crystal & system & theory & calculated smallest direct gap [eV] \\
\hline
WSeTe & ultrathin sheet, ε$_{biax}$ = +4.8% in plane & HSE06@PBE & 1.240 \\